Computed values

IrAl [Pm$\bar{3}$m, No. 221], freestanding 3.14-nm-thick (100)-oriented thin film, 21 atomic layers, both faces Al-terminated by RPBE on rescaled r²SCAN geometries -> largest local magnetic moment on any atom 0.16 μB, minimum atomic magnetic moment m$_{min}$ (negative when opposite to the largest moment) 0.00 μB, signed sum of atomic magnetic moments in the 21-atom cell 0.66 μB